Computed values

1. GeSiN2O (space group Cm): GGA-PBE calculated maximum bandgap in the neighbourhood of the Fermi energy 3.407 eV, calculated E_LUMO − E_HOMO 3.407 eV
2. HfZrSe4 (space group C2/m, #12): LDA (remark: doubtful: the gap is so narrow that the bands may be inverted) hole effective mass (harmonic mean over directions) 0.258 m₀
3. CdI2-type GeI2 (space group P-3m1, #164), freestanding sheet, layer count 1: rev-vdW-DF2 average electron effective mass 0.23 m₀
4. Ti3WCN (space group Imm2, #44): PET-OMat-S (machine-learned potential) lowest zone-center optical phonon frequency (negative if imaginary) 147.0 1/cm
5. Pd2AgSn2 (space group P3m1), (11-20) surface, 4.4 Å film: r²SCAN (remark: doubtful) average DOS within approximately ±0.2 eV of the Fermi level 0.452 states/eV per atom
6. Al5GaN6 (space group P31m, #157), (10-10) slab, 9.4 Å thick film: r²SCAN ionization potential (IP) 6.00 eV
7. Hf2ZrS2Se4 (space group Cm, #8): optB88-vdW calculated VBM–CBM gap 0.68 eV
8. L1₁-ordered PtCu, (10-10) slab, 6.2 Å thick film: BLYP average DOS within approximately ±0.2 eV of the Fermi level 0.749 states/eV per atom